r²SCAN gives La3Pt13B2 [P6/mmm] an Im ε_inter at ħω = 0.5 eV of 72, an Im ε_inter at ħω = 0.75 eV of 57, an Im ε_inter at ħω = 1 eV of 43, an Im ε_inter at ħω = 1.25 eV of 43, an Im ε_inter at ħω = 1.5 eV of 33 and an Im ε_inter at ħω = 2 eV of 23.

r²SCAN predicts that RhIr3ZnB3 [Pmmm] has an Im ε_inter at ħω = 3 eV of 15 and an Im ε_inter at ħω = 5 eV of 11.

r²SCAN predicts that tetragonal Sr₂Cu₄GeP₃ [P4̄m2, No. 115] has an Im ε_inter at ħω = 0.5 eV of 75, an Im ε_inter at ħω = 0.75 eV of 33, an Im ε_inter at ħω = 1 eV of 25, an Im ε_inter at ħω = 1.25 eV of 16, an Im ε_inter at ħω = 1.5 eV of 8.6 and an Im ε_inter at ħω = 2 eV of 5.9.

r²SCAN gives C14 Laves phase CsNa2 [P63/mmc] an Im ε_inter at ħω = 0.5 eV of 37, an Im ε_inter at ħω = 0.75 eV of 25, an Im ε_inter at ħω = 1 eV of 13, an Im ε_inter at ħω = 1.25 eV of 6.3, an Im ε_inter at ħω = 1.5 eV of 3.5 and an Im ε_inter at ħω = 2 eV of 1.8.

r²SCAN predicts that tetragonal La₅AgAl₄ [P4/mmm, No. 123] has an Im ε_inter at ħω = 0.5 eV of 33, an Im ε_inter at ħω = 0.75 eV of 35, an Im ε_inter at ħω = 1 eV of 38, an Im ε_inter at ħω = 1.25 eV of 44, an Im ε_inter at ħω = 1.5 eV of 39 and an Im ε_inter at ħω = 2 eV of 21.

r²SCAN gives tetragonal Sr₂Pd₃AgAs₄ [P4̄m2, No. 115] an Im ε_inter at ħω = 3 eV of 4.9 and an Im ε_inter at ħω = 5 eV of 6.7.

r²SCAN gives ScNiRhGa [F-43m] an Im ε_inter at ħω = 3 eV of 13 and an Im ε_inter at ħω = 5 eV of 13.

r²SCAN gives orthorhombic La₃Ni₃Al [Cmcm, No. 63] an Im ε_inter at ħω = 3 eV of 13 and an Im ε_inter at ħω = 5 eV of 5.1.

r²SCAN gives cubic ScNbFe₂ [Fm3̄m, No. 225] an Im ε_inter at ħω = 3 eV of 21 and an Im ε_inter at ħω = 5 eV of 12.

r²SCAN gives orthorhombic HfBe [Cmcm, No. 63] an Im ε_inter at ħω = 3 eV of 7.0 and an Im ε_inter at ħω = 5 eV of 7.9.

r²SCAN gives tetragonal CrRhPt [I4mm, No. 107] an Im ε_inter at ħω = 3 eV of 23 and an Im ε_inter at ħω = 5 eV of 5.6.

r²SCAN gives CaHf2Pd9 [P4/mmm] an Im ε_inter at ħω = 0.5 eV of 17, an Im ε_inter at ħω = 0.75 eV of 23, an Im ε_inter at ħω = 1 eV of 10, an Im ε_inter at ħω = 1.25 eV of 5.4, an Im ε_inter at ħω = 1.5 eV of 8.9 and an Im ε_inter at ħω = 2 eV of 29.

r²SCAN gives rhombohedral AgZn₄Al₂ [R3̄m, No. 166] an Im ε_inter at ħω = 3 eV of 4.5 and an Im ε_inter at ħω = 5 eV of 1.5.

r²SCAN gives monoclinic Ca₈Ag₂Au [C2/m, No. 12] an Im ε_inter at ħω = 0.5 eV of 87, an Im ε_inter at ħω = 0.75 eV of 50, an Im ε_inter at ħω = 1 eV of 27, an Im ε_inter at ħω = 1.25 eV of 16, an Im ε_inter at ħω = 1.5 eV of 11 and an Im ε_inter at ħω = 2 eV of 5.4.

r²SCAN gives tetragonal Ti₂VAuN [P4/mmm, No. 123] an Im ε_inter at ħω = 3 eV of 13 and an Im ε_inter at ħω = 5 eV of 7.8.

r²SCAN gives hexagonal Sc₃NiIr₂Sn₃ [P6̄2m, No. 189] an Im ε_inter at ħω = 0.5 eV of 35, an Im ε_inter at ħω = 0.75 eV of 17, an Im ε_inter at ħω = 1 eV of 15, an Im ε_inter at ħω = 1.25 eV of 26, an Im ε_inter at ħω = 1.5 eV of 30 and an Im ε_inter at ħω = 2 eV of 19.

r²SCAN predicts that orthorhombic PdZn₃ [Pmmn, No. 59] has an Im ε_inter at ħω = 3 eV of 13 and an Im ε_inter at ħω = 5 eV of 6.0.

r2SCAN+rVV10 predicts that monoclinic Ba₂In₂Bi₂P [C2/m, No. 12] has an Im ε_inter at ħω = 0.5 eV of 34, an Im ε_inter at ħω = 0.75 eV of 18, an Im ε_inter at ħω = 1 eV of 13, an Im ε_inter at ħω = 1.25 eV of 12, an Im ε_inter at ħω = 1.5 eV of 11 and an Im ε_inter at ħω = 2 eV of 9.4.

r²SCAN predicts that tetragonal In₅Al [I4/mcm, No. 140] has an Im ε_inter at ħω = 3 eV of 5.7 and an Im ε_inter at ħω = 5 eV of 1.2.

r²SCAN predicts that rhombohedral Ta₇V₆ [R3̄m, No. 166] has an Im ε_inter at ħω = 0.5 eV of 86, an Im ε_inter at ħω = 0.75 eV of 58, an Im ε_inter at ħω = 1 eV of 47, an Im ε_inter at ħω = 1.25 eV of 43, an Im ε_inter at ħω = 1.5 eV of 41 and an Im ε_inter at ħω = 2 eV of 33.

r²SCAN predicts that tetragonal MnPt₆Ga [P4/mmm, No. 123] has an Im ε_inter at ħω = 3 eV of 17 and an Im ε_inter at ħω = 5 eV of 6.0.

r²SCAN gives Hf3PdPt2In2Al [Amm2] an Im ε_inter at ħω = 3 eV of 13 and an Im ε_inter at ħω = 5 eV of 12.

r²SCAN gives monoclinic Sc₄Ni₂Ga₅ [P2/m, No. 10] an Im ε_inter at ħω = 3 eV of 14 and an Im ε_inter at ħω = 5 eV of 9.8.

r²SCAN predicts that tetragonal Mg₄IrCu [I422, No. 97] has an Im ε_inter at ħω = 0.5 eV of 85, an Im ε_inter at ħω = 0.75 eV of 68, an Im ε_inter at ħω = 1 eV of 70, an Im ε_inter at ħω = 1.25 eV of 36, an Im ε_inter at ħω = 1.5 eV of 23 and an Im ε_inter at ħω = 2 eV of 15.

r²SCAN gives trigonal Nb₃V₈Sb [P3m1, No. 156] an Im ε_inter at ħω = 0.5 eV of 103, an Im ε_inter at ħω = 0.75 eV of 62, an Im ε_inter at ħω = 1 eV of 55, an Im ε_inter at ħω = 1.25 eV of 47, an Im ε_inter at ħω = 1.5 eV of 38 and an Im ε_inter at ħω = 2 eV of 32.

r²SCAN gives SrY4S6 [Cmcm] an Im ε_inter at ħω = 0.5 eV of 5.5, an Im ε_inter at ħω = 0.75 eV of 3.7, an Im ε_inter at ħω = 1 eV of 5.0, an Im ε_inter at ħω = 1.25 eV of 5.2, an Im ε_inter at ħω = 1.5 eV of 2.7 and an Im ε_inter at ħω = 2 eV of 3.7.

r²SCAN predicts that orthorhombic Ca₆Pt₅Ag [Cmmm, No. 65] has an Im ε_inter at ħω = 0.5 eV of 28, an Im ε_inter at ħω = 0.75 eV of 31, an Im ε_inter at ħω = 1 eV of 45, an Im ε_inter at ħω = 1.25 eV of 52, an Im ε_inter at ħω = 1.5 eV of 36 and an Im ε_inter at ħω = 2 eV of 12.

r²SCAN gives orthorhombic ordered Sr₀.₅Ca₀.₅Ga₀.₅Al₀.₅ [Amm2, No. 38] an Im ε_inter at ħω = 0.5 eV of 26, an Im ε_inter at ħω = 0.75 eV of 18, an Im ε_inter at ħω = 1 eV of 19, an Im ε_inter at ħω = 1.25 eV of 21, an Im ε_inter at ħω = 1.5 eV of 17 and an Im ε_inter at ħω = 2 eV of 11.

r²SCAN predicts that monoclinic Mg₈Zn₂In [C2/m, No. 12] has an Im ε_inter at ħω = 0.5 eV of 149, an Im ε_inter at ħω = 0.75 eV of 86, an Im ε_inter at ħω = 1 eV of 58, an Im ε_inter at ħω = 1.25 eV of 46, an Im ε_inter at ħω = 1.5 eV of 38 and an Im ε_inter at ħω = 2 eV of 18.

r²SCAN predicts that tetragonal CaY₃Pd₁₂ [P4/mmm, No. 123] has an Im ε_inter at ħω = 0.5 eV of 18, an Im ε_inter at ħω = 0.75 eV of 4.2, an Im ε_inter at ħω = 1 eV of 5.1, an Im ε_inter at ħω = 1.25 eV of 15, an Im ε_inter at ħω = 1.5 eV of 14 and an Im ε_inter at ħω = 2 eV of 13.

r²SCAN gives cubic Fe₂MnGe [Fm3̄m, No. 225] an Im ε_inter at ħω = 3 eV of 14 and an Im ε_inter at ħω = 5 eV of 9.6.

r²SCAN gives tetragonal Zr₉Pt₁₁ [I4/m, No. 87] an Im ε_inter at ħω = 3 eV of 14 and an Im ε_inter at ħω = 5 eV of 12.